With r2SCAN, we obtain for O vacancy near the amorphous HfO2/amorphous InGa3Zn2O8 interface (5.0 Å from interface 1 in a-InGa3Zn2O8, coordinated by 2 Ga and 1 Zn) (remark: one site in one model; one charge is only metastable; the glass itself may hold the carrier; includes a wider rearrangement of the stack; a lower structure may be missing; the same calculation in HSE06 missed its lab check) a thermodynamic charge-state transition energy (+2/0) measured from the valence band top of amorphous InGa3Zn2O8 of 2.59 eV.
With TASK, we obtain for hydrogen interstitial near the heterointerface of an amorphous Al2O3 film on amorphous InGa3Zn2O8 (z = 0.6 Å into a-InGa3Zn2O8 (z = 0 at interface 1), nearest bonded atoms 1 O at q = +1, 1 Ga and 1 Zn at q = -1) (remark: one site in one model; one charge is only metastable; the glass itself may hold the carrier; its depth differs with its charge; the same calculation in HSE06 missed its lab check) a thermodynamic charge-state transition energy (+1/-1) measured from the valence band top of amorphous InGa3Zn2O8 of 2.91 eV.